* Si (Fd$\bar{3}$m, cubic), periodically ordered alloy containing 1 Pb_Si per 16 Si lattice sites, neutral Si$_{15}$Pb supercell, space group F$\bar{4}$3m, uniaxial tension along [111], all other stress components relaxed: HSE06 on r2SCAN geometries (remark: on a coarse k-mesh that may miss the band edges) HOMO–LUMO gap at the maximum r2SCAN stress (zero if the dopant introduces carriers) 0.07 eV
* Pca2_1 Hf$_{0.5}$Zr$_{0.5}$O$_2$ (101) slab in vacuum (8 cation layers), polar axis c, Hf and Zr in alternate planes, at -3% biaxial strain, with 1 × (OH⁻ added on the positive face and H⁺ added on the negative face) per 35 Å² cell: HSE06 on r2SCAN+rVV10 geometries (remark: not checked against measurements; sensitive to the arrangement of H; the k-mesh can miss a band edge) ionization energy (IE) of the surface toward which the polarization points 6.91 eV, E$_{vac}$ − E$_{VBM}$ at the negative polar surface 6.85 eV, electron affinity of the positive polar surface 1.61 eV, electron affinity of the negative polar surface 1.55 eV, computed VBM–CBM gap (counting any surface states) 5.30 eV
* the aqueous cleavage of the Si-Si bond of SiH2(OH)-SiH2F (a cluster model of silicon) by water, 3 further explicit waters, in pure water, associative path: ωB97M-V/SMD//B3LYP-D4 (remark: this method missed its lab check) G(reactant complex) − G(separated reactants) at 25 °C 13.0 kJ mol⁻¹, ΔG(separated reactants → TS1) for Si-O formation with 2 H transfers at 25 °C 76.4 kJ mol⁻¹, ΔG(separated reactants → intermediate adduct) at 25 °C 70.7 kJ mol⁻¹, second transition-state free energy at 25 °C for silicon–silicon bond cleavage with 2 hydrogen transfers, referenced to infinitely separated reactants 99.5 kJ mol⁻¹, product-complex free energy at 25 °C, referenced to the free reactants -106.1 kJ mol⁻¹
* isolated Ni⁰–Cs⁰ atom pair, pair energy minus the sum of the isolated-atom energies, lowest state found: scalar-relativistic r2SCAN (remark: not checked against measurements) E$_{int}$ at R = 2.2 Å -0.707 eV
* Ru(CH$_2$CHCHCH$_2$)(CO)$_3$ + O → Ru(CO)$_3$ + CH$_2$CHCHCH$_2$O reaction with all species adsorbed on Ru(0001): rev-vdW-DF2 (remark: this method missed its lab check; the saddle is only one stage's, and another may be higher; a much lower path may exist; DFT didn't follow the whole path) activation energy relative to the separately adsorbed reactants 2.70 eV
* ScSi (Cmcm, orthorhombic), substitutional Si on the Sc sublattice paired with a single Sc vacancy: PBEsol + transition-state theory with r2SCAN vibrations (remark: the same calculation in r2SCAN missed its lab check on diffusion in compounds; its lowest form is 2 × Sc vacancy plus Si interstitial; a lower path may exist) log10 D$_d$ ∥ c (defect diffusivity in cm²/s, T = 300 °C) -18.1
* HI* + F* -> HF* + I* step on the Mo(110) slab: harmonic transition-state theory on rev-vdW-DF2 (remark: this method missed its lab check on barriers) base-10 logarithm of the per-site forward rate constant in s⁻¹ at 200 °C and unit coverages 12.3, base-10 logarithm of the per-site forward rate constant in s⁻¹ at 300 °C and unit coverages 12.4, base-10 logarithm of the per-site forward rate constant in s⁻¹ at 400 °C and unit coverages 12.4, lg(k$_{rev}$/s⁻¹) at 300 °C, site-normalised, unit coverages 5.3
* perovskite cell of 8 SrTiO$_3$ units with 7 of its titanium atoms replaced by hafnium, one quasi-random atomic arrangement, vanishing stress tensor, symmetry P$\bar{1}$, pseudo-cubic axes a, b, c from shortest to longest: PBEsol on r2SCAN+rVV10 geometries (remark: this method missed its lab check) ion-clamped dielectric constant in the a direction 4.62, bb component of the electronic dielectric tensor 4.64, ε$_∞$ (E ∥ c) 4.65
* hydroxylated monoclinic HfO2(-111), with 2.3 terminal OH and 2.3 bridging OH per nm², band of the bend of OH bonded to two Hf (the lower in wavenumber of 2 such; one mode per cell) at the reacting site before the step Mo(CO)6 → Mo(CO)5* + CO, 1.3 nm² cell: r2SCAN+rVV10 (remark: not checked against measurements) surface-normal component of the infrared intensity per cell 37 km/mol
* reactant complex (RC) for WCl$_5$ + Si(OCH$_3$)(OSiH$_3$)$_3$ → W(CH$_3$O)Cl$_4$ + SiCl(OSiH$_3$)$_3$ in the gas phase, doublet; second reactant: a molecular model of a methoxy group; surface modeled: silica: PW6B95-D3(BJ)//ωB97X-D3(BJ) (remark: not checked against measurements; strong spin-orbit coupling is left out) relative enthalpy at 298 K (vs. separated reactants) -84.9 kJ mol⁻¹
* Nb (single atom) / free-standing pristine 1L 1H-MoSe$_2$: HSE06+rVV10 on r2SCAN+rVV10 geometries (remark: not checked against measurements; a trap on the path costs more to leave; assumes that the spin changes freely) out-of-plane migration barrier through the layer from the landing site 0.72 eV
* W (Im$\bar{3}$m, cubic), solute Ni atoms: PBEsol on r2SCAN geometries (remark: the same calculation in r2SCAN missed its lab check on differences between solutes) activation energy for vacancy-mediated diffusion at equilibrium, referenced to the most stable site 4.78 eV
* clean Ge(001)-2x1 with its in-plane lattice constant changed by −1.5%, reaction BH3(g) → BH2* + H* (dissociative adsorption) at the two atoms of one dimer (bare Ge and bare Ge), A = 2.48 nm² per surface cell: transition-state theory on rev-vdW-DF2//r2SCAN+rVV10 (remark: r2SCAN+rVV10 missed its lab check on barriers) log10[k(300 °C)/s⁻¹], starting from the adsorbed state 11.6, log10[k(400 °C)/s⁻¹], starting from the adsorbed state 11.8, log10[k(500 °C)/s⁻¹], starting from the adsorbed state 12.0
* Al (Fm$\bar{3}$m, cubic), pair of substitutional titanium (replacing aluminum) and interstitial oxygen atoms, 108-site cell, d$_{pair}$ = 3.48 Å, 2 host neighbors in common, CN(O–Al) = 4: PBEsol on rescaled r2SCAN geometries (remark: not checked against measurements; takes r2SCAN's k-mesh correction, which is too large for this functional; the interaction reaches far, so further shells and periodic images may matter) binding energy E$_b$ (positive values indicate an attractive interaction) -0.059 eV
* 4H-SiC (P63mc), Zn on Si's site, 4H polytype, hexagonal (h) Si site, charge -2: HSE06 (partly with r2SCAN force constants) + T-matrix (remark: not checked against measurements; the defect's scattering is probably a little low; a weak resonance can come from the cell's size; from a small supercell, whose images affect the defect strongly) frequency of resonant phonon scattering 5.4 THz
* Ir–ring bond cleavage in adsorbed Ir(cyclo[CH$_2$CHCHCHCHCH]) on Ir(211), giving Ir* and cyclo[CH$_2$CHCHCHCHCH]*: r2SCAN+rVV10//rev-vdW-DF2 (remark: the same calculation in rev-vdW-DF2 missed its lab check; a lower path, on which other bonds change too, may exist) forward activation barrier from the adsorbed reactant 0.91 eV
* amorphous hydrogenated silicon carbonitride (a-SiCN:H) containing 39 at.% hydrogen (Si$_{36}$N$_{22}$C$_{28}$H$_{54}$ model), one HF molecule, at one supercell's bottleneck, with a closest H–N contact of 1.97 Å and its centre 1.35 Å from the nearest atom of the empty host: transition-state theory on r2SCAN+rVV10 (remark: not checked against measurements; the glass is a bond-switching model; may hold only below about 10^-1 Pa; for the intact gas, which may also react with the glass; what the saddle joins is unconfirmed; the barrier is only a lower bound for its path; a lower path may be missing; uncertain by an order of magnitude or more; a real film may be far more permeable) decadic logarithm of the gas permeability coefficient in mol·m⁻¹·s⁻¹·Pa⁻¹ for that cell at infinite dilution and 25 °C -23.4
* amorphous InGaZnO4 of low density (5.24 g/cm³), Ga atom (neighbours O at 1.79, 1.81 and 1.85 Å; H at 1.69 Å; nearest metal Ga at 3.02 Å; 1.69 Å from the defect) at an O vacancy holding one H (charge -1; as H on metal; the missing O was bonded to 2 Ga and 1 Zn; nearest metals Ga at 1.7 Å, Ga at 1.8 Å, Zn at 3.1 Å, Zn at 3.3 Å and In at 3.4 Å): DFT (r2SCAN) (remark: not checked against measurements; a learned potential made the glass; metals trap two of the electrons, and in HSE06 such forms are almost never as stable as charge +1; without the cell's charged background, about 0.2 eV higher per unit of positive charge; with the core hole its sign may differ) initial-state Ga 1s binding energy relative to the average for gallium in the defect-free film 0.20 eV, initial-state chemical shift of the Ga 1s XPS binding energy from the same atom's defect-free value 0.35 eV
* 2,4-pentanedione (enol form) adsorbed on the bare (111) surface of Cu$_2$O, molecular adsorption, coverage 0.81 nm⁻²: RPBE-D3//r2SCAN+rVV10 binding energy to the surface (negative if bound) -1.33 eV
* process MoSF$_4$(g) + e⁻ → MoSF$_3$(g) + F⁺(g) + 2e⁻: PBE0-D3(BJ)//ωB97X-D3(BJ) (remark: not checked against measurements) thermodynamic threshold (T = 0 K) 21.73 eV
* amorphous Si4O5N2, reaction Si-N + H2O → Si-OH + H-N of one molecule with one Si-N bond, at one 1.84 Å bond picked for a low transition state and for a low product, with the attacked Si bonded to 3 O and 1 N, and the leaving N to 3 Si at angles of 110° and 142° to the bond, at the transition state: r2SCAN+rVV10 (remark: a learned potential made the glass) Si–N distance for the scissile bond (attacked to departing atom) 2.22 Å, distance from the molecule-derived O to the attacked Si site 1.85 Å, distance between the O of the molecule and the transferred H 0.98 Å, N(leaving)–H(transferred) distance 2.16 Å
* a-SiO$_2$ slab with 4.1 surface OH per nm², reaction [C2H3O2]* + Ru(chd)(CO)3 → [C2H3O2]Ru(chd)(CO)2* + CO (Ru(chd)(CO)3 = tricarbonyl(1,3-cyclohexadiene)ruthenium) at a full inhibitor layer of acetic acid (bound by AcOH + OH* → C2H3O2* + H2O; 3.4 per nm²), less one molecule per cell,, A = 1.45 nm² per cell: ωB97M-V//r2SCAN+rVV10 (remark: not checked against measurements; one patch of a glass that a learned potential made; the slab has a lower form) energy of the adsorbed products relative to the separated reactants 0.41 eV, ΔE$_r$ for non-interacting reactants going to non-interacting products 0.66 eV
* wurtzite GaN with Er on 41.7% of the cation sites, stress-free, one quasi-random Ga28Er20N48 cell: r2SCAN+rVV10 average volume per cation 27.19 Å3, c/a lattice parameter ratio 1.545, mean wurtzite internal parameter u 0.3916
* decomposition SiClI$_3$* → SiClI$_2$* + I* over Ni-terminated δ-Ni$_2$Si(100), indexed with b < a < c: optB88-vdW//rev-vdW-DF2 (remark: not checked against measurements; a bond is so stretched that an adsorbate may be little more than its pieces) energy of reaction with all species adsorbed separately -2.06 eV
* gaseous Ru(OMe), name: methoxoruthenium: ωB97X-D3(BJ) Hirshfeld atomic charge of Ru 0.29 e, methoxo ligand charge (Hirshfeld) -0.29 e, Hirshfeld spin population ρ$_{spin}$(Ru) 2.81, Hirshfeld spin pop. on OMe 0.19
* clean Cu(111), ordered monolayer of the thiol C12H23F3S (R-SH → RS* + ½ H2, R = 12,12,12-trifluorododecyl): BEEF-vdW on rev-vdW-DF2 geometries (remark: this kind of calculation missed its lab check; without the metal adatoms that real thiolates bind) most stable coverage by energy per molecule (among 3.04, 3.64 and 4.55) 4.55 molecules/nm²
* clean TiN(100) surface, reaction toluidine → C7H8N* + H* (by N-H scission, with the H going to the surface's N; toluidine = p-toluidine), supercell area 1.16 nm², p$_{gas}$ = 10 Pa: transition-state theory on rev-vdW-DF2//r2SCAN+rVV10 (remark: this method missed its lab check on sticking probabilities; the product can fall back, so it assumes a further step that takes 1 s; with estimated vibrations) log10 of the net rate per site in s⁻¹ at 150 °C, for this reaction in the absence of competing ones -8.3, log10 of the net rate per site in s⁻¹ at 250 °C, for this reaction in the absence of competing ones -9.0, log10 of the net rate per site in s⁻¹ at 350 °C, for this reaction in the absence of competing ones -9.8, log10 of the net rate per site in s⁻¹ at 450 °C, for this reaction in the absence of competing ones -10.4
* TiCl4 adsorbed on bare zinc-blende ZnS(110), molecular adsorption, coverage 0.82 nm⁻²: r2SCAN+rVV10 net atoms-in-molecules (Bader) charge on the adsorbate -0.16 e, E$_{vac}$(after adsorption) − E$_{vac}$(before adsorption) 0.18 eV
* a-Ta$_2$O$_5$ slab with 4.7 surface OH per nm², reaction [C4H9O3P]H* + Hf(NMe2)4 → [C4H9O3P]Hf(NMe2)3* + HNMe2 (Hf(NMe2)4 = tetrakis(dimethylamido)hafnium) at a full inhibitor layer of butylphosphonic acid (bound by BuPO3H2 + OH* → PC4H10O3* + H2O; 4.7 per nm²), less one molecule per cell,, supercell area 1.27 nm², p$_{gas}$ = 10 Pa: transition-state theory on HSE06-D3(BJ)//r2SCAN+rVV10 (remark: not checked against measurements; one patch of a glass that a learned potential made; the reference layer relaxed to a lower form; the slab has a lower form; with estimated vibrations) log10 of the net rate per site in s⁻¹ at 150 °C, for this reaction in the absence of competing ones 4.1, log10 of the net rate per site in s⁻¹ at 250 °C, for this reaction in the absence of competing ones 3.4, log10 of the net rate per site in s⁻¹ at 350 °C, for this reaction in the absence of competing ones 2.2
* H loss from CH$_3$CHC* to give CH$_2$CHC* and H* on the N-terminated (10$\bar{1}$1) facet of epsilon-TaN: optB88-vdW//rev-vdW-DF2 (remark: not checked against measurements) energy of reaction with all species adsorbed separately -0.70 eV
* SiO$_2$-capped Si$_{0.75}$Ge$_{0.25}$(001) pseudomorphically strained to silicon, Si atom (bonded to 2 O at 1.63 to 1.83 Å and 2 Si at 2.36 to 2.37 Å; 2.4 Å from the defect's centre; 0.7 Å into the Si0.75Ge0.25 from the interface) at interstitial H (charge +1; 1.0 Å into the amorphous SiO2 from the interface) in a stack: PBEsol ΔSCF on HSE06 geometries (remark: atoms' shifts narrowly missed their lab check; one small model of the interface; the alloy is an ordered stand-in; the frozen core made Si's shifts 12% too large in test molecules) Si 2p CLS vs. the mean BE in the defect-free Si$_{0.75}$Ge$_{0.25}$ interior 2.54 eV, ΔE$_{init}$(Si 2p) relative to the mean binding energy inside defect-free Si$_{0.75}$Ge$_{0.25}$ 2.07 eV, final-state contribution to the Si 2p binding-energy shift relative to the mean line inside defect-free Si$_{0.75}$Ge$_{0.25}$ 0.47 eV
* gas-phase silyl group transfer between Ta(CH$_3$)$_3$Cl$_2$ and Si$_2$H$_6$ producing Ta(SiH$_3$)(CH$_3$)$_3$Cl and SiH$_3$Cl: ωB97M-V//ωB97X-D3(BJ) (remark: not checked against measurements) 298 K reaction enthalpy 84.4 kJ mol⁻¹, Gibbs free energy of reaction at 100 °C and 1 bar 83.6 kJ mol⁻¹, Gibbs free energy of reaction at 200 °C and 1 bar 82.6 kJ mol⁻¹, Gibbs free energy of reaction at 300 °C and 1 bar 81.4 kJ mol⁻¹, Gibbs free energy of reaction at 400 °C and 1 bar 80.1 kJ mol⁻¹